First-principles data

Compound	Symmetry	Theory	Result
Zr$_4$Mn$_3$Rh	Pmmm, orthorhombic	DFT (r2SCAN)	formation energy -0.20 eV atom⁻¹
Hg$_2$SnSe$_4$	I-42m, tetragonal	r2SCAN+rVV10 shifted to the HSE06 gap	ordinary-ray index of refraction at a wavelength of 589 nm 3.15; refractive index n$_c$ at 589 nm 3.31
La$_2$SeS	R-3m, rhombohedral	r2SCAN+rVV10	ρλ figure of merit along the worst transport axis 30.3 ×10⁻¹⁶ Ω m²
Ra$_3$MnO$_5$	I4/mcm, tetragonal	r2SCAN+U	hull distance 34 meV per atom; crystal density 7.98 g/cm^3; DFT+SOC formation energy -2.512 eV atom⁻¹
La$_2$Ni$_2$Al	Immm, orthorhombic	DFT (r2SCAN)	atomic volume 20.9 Å³/atom
Co$_2$Sn$_5$	C2/c, monoclinic	DFT (r2SCAN)	minimum cobalt–tin bond distance d$_{min}$ 2.58 angstrom
ZnGa$_5$O$_8$	F-43m, cubic	DFT (r2SCAN)	N(E$_F$) 0.082 per eV per atom
Ho6CoBi2	P-62m	r2SCAN+rVV10	minimum holmium–cobalt bond distance d$_{min}$ 2.81 angstrom; minimum holmium–bismuth bond distance d$_{min}$ 3.23 angstrom
Ba$_2$Ni$_2$Rh	R-3m, rhombohedral	r2SCAN+rVV10	barium 5d density of states at the Fermi energy per eV per barium atom 0.31; nickel 3d density of states at the Fermi energy per eV per nickel atom 0.44; rhodium 4d density of states at the Fermi energy per eV per rhodium atom 0.47
AlTi4Se8	F-43m	DFT (r2SCAN)	maximum spin moment within an atomic sphere 0.57 μB
CaCu(CO3)2	P-1	r2SCAN+U	calcium electric field gradient (V$_{zz}$) -2.39 ×10²¹ V/m²; EFG asymmetry parameter η at the Ca site 0.84; Ca quadrupolar coupling magnitude 2.36 MHz; maximum calcium nuclear quadrupole resonance (NQR) frequency 0.467 MHz; copper electric field gradient (V$_{zz}$) -18.8 ×10²¹ V/m²; EFG asymmetry parameter η at the Cu site 0.02
NaTl$_2$MoF$_6$	Fm-3m, cubic	hybrid DFT (HSE06)	calculated E$_g$^dir 2.97 eV